Computed values

bilayer heterojunction with a GaS top layer and a polar CuInP₂S₆ bottom layer, √3×√3 on 1×1, 30° twist, polar layer lattice-matched by strain, its polarization P directed toward GaS, contact at its Cu-side surface; optB86b-vdW (remark: not checked against measurements; this method probably binds layers somewhat too strongly); interlayer binding energy 20.52 meV/Å²
antiparallel MgBr₂ (top)/SnSe₂ (bottom) bilayer during a lateral shift from AbC AcB to AbC BaC stacking, stacking notation starts at the bottom, capitals mark anions, common in-plane lattice imposed on the layers; rev-vdW-DF2 (remark: not checked against measurements; sensitive to the choice of valence shells); interlayer binding energy (in AbC AcB stacking) 13.94 meV/Å²; sliding barrier (out of AbC AcB stacking) 12.97 meV per unit cell; sliding barrier per area (out of AbC AcB stacking) 1.018 meV/Å²; sliding barrier (out of AbC BaC stacking) 11.66 meV per unit cell; peak interlayer shear stress (out of AbC AcB stacking) 225 MPa
polar α-In₂Se₃-type monolayer Al₂Te₃ covered with a monolayer of InSe, 1×1 overlayer on a 1×1 polar substrate strained to fit, tetrahedral side up, substrate P↑ (toward InSe); rev-vdW-DF2 (remark: not checked against measurements; rough, as the gap is nearly or fully closed; sensitive to the choice of valence shells); interlayer binding energy 16.63 meV/Å²; interlayer spacing between the facing atomic planes 3.220 Å
polar α-In₂Se₃-type monolayer Al₂Se₃ covered with a monolayer of HfSe₂, 1×1 overlayer on a 1×1 polar substrate strained to fit, tetrahedral side up, substrate P↑ (toward HfSe₂); rev-vdW-DF2 (remark: not checked against measurements; rough, as the gap is nearly or fully closed; sensitive to the choice of valence shells); interlayer binding energy 18.70 meV/Å²; interlayer spacing between the facing atomic planes 3.120 Å